* reaction AlH2(acac)* → AlH2* + acac* on Al-terminated RuAl(100), acac: acetylacetonate: optB88-vdW//rev-vdW-DF2 (remark: the same calculation in rev-vdW-DF2 missed its lab check; an earlier saddle may be higher) activation barrier relative to the adsorbed reactant 1.51 eV, apparent activation energy relative to the gas-phase reactant -1.49 eV
* elementary step CH2NH2* → CHNH2* + H* on Si-terminated MoSi2(10-11) (hexagonal phase): optB88-vdW//rev-vdW-DF2 (remark: the same calculation in rev-vdW-DF2 missed its lab check; the surface itself rearranges) activation barrier relative to the adsorbed reactant 0.89 eV
* Mo(C6H6)2* → Mo(C6H6)* + C6H6* on Mo(110) precovered with 11.4 H atoms/nm², surface cell area 1.75 nm²: RPBE//rev-vdW-DF2 (remark: DFT didn't follow the whole path; the reactant is unbound in this method, so this means little) activation barrier relative to the adsorbed reactant 1.24 eV
* CH3NH* ⟶ CH2NH* + H* at the Si-terminated (011) facet of PtSi (lattice constants b < a < c): rev-vdW-DF2 (remark: this method missed its lab check) activation barrier relative to the adsorbed reactant 0.85 eV
* the reaction IrH(PF3)3* → IrH(PF3)2* + PF3* on Si-terminated IrSi(011) (axes b < a < c): rev-vdW-DF2 (remark: this method missed its lab check) activation barrier relative to the adsorbed reactant 0.92 eV
* the reaction cyclo[CH2CH2CH2CH2CHCH]* → cyclo[CH2CH2CH2CHCHCH]* + H* on Si-terminated C54-TiSi2(111): r2SCAN+rVV10//rev-vdW-DF2 (remark: the same calculation in rev-vdW-DF2 missed its lab check) activation barrier relative to the adsorbed reactant 1.16 eV, apparent activation energy relative to the gas-phase reactant 0.24 eV
* cyclo[C(CH3)CH2CH2CH2CH2]* + * → cyclo[C(CH3)CH2CH2CH2CH]* + H* over Rh(211): rev-vdW-DF2 (remark: this method missed its lab check) activation barrier relative to the adsorbed reactant 0.02 eV
* cyclo[CCCH2CH2CH(O)CH](ads) → CCH2CH2CH(O)CHC(ads) on Ru(0001): r2SCAN+rVV10//rev-vdW-DF2 (remark: the same calculation in rev-vdW-DF2 missed its lab check) activation barrier relative to the adsorbed reactant 0.35 eV
* the reaction Ir(EtCp)(cod)* → Ir(cyclo[CCH2CH2CHCHCH2CH2CH])(EtCp)* + H* on Ir(111) precovered with 5.0 O per nm², 1.61 nm² cell, cod: 1,5-cyclooctadiene: RPBE//rev-vdW-DF2 (remark: the barrier may be too high, as the path starts above the reactants' lowest state) activation barrier relative to the adsorbed reactant 1.60 eV, transition-state destabilization relative to the clean surface, both energies referenced to the gas (positive = less stable) 0.36 eV
* reaction Al(N(CH3)2)Cl2* → AlCl2* + N(CH3)2* on Al-terminated θ-CuAl2(001): rev-vdW-DF2 (remark: this method missed its lab check) activation barrier relative to the adsorbed reactant 0.99 eV, apparent activation energy relative to the gas-phase reactant -1.30 eV
* N2* dissociation into 2 N* on the Al/Rh-terminated RhAl(110) surface: r2SCAN+rVV10//rev-vdW-DF2 (remark: the same calculation in rev-vdW-DF2 missed its lab check; a much lower path may exist) activation barrier relative to the adsorbed reactant 3.31 eV, apparent activation energy relative to the gas-phase reactant 2.67 eV
* loss of one H atom from adsorbed SiHOH to the surface, forming SiOH* and H*, on Si-terminated WSi2(112) in the tetragonal phase: r2SCAN+rVV10//rev-vdW-DF2 (remark: the same calculation in rev-vdW-DF2 missed its lab check; the barrier may be too low, as DFT didn't follow the whole path) activation barrier relative to the adsorbed reactant 0.72 eV